crystal & case & method & shortest Ba–S separation, defect charge +1 [Å] & off-center displacement of Ba (charge state +1) [Å] & shortest Ba–S separation, defect charge -1 [Å] & off-center displacement of Ba (charge state -1) [Å] \\
\hline
stibnite (S3Sb2) & Ba_Sb, substitutional on Wyckoff letter c (multiplicity 4), sulfur coordination number 6, mean neighbour distance 2.84 Å & HSE06 & 3.03 & 0.77 & 3.06 & 0.59 \\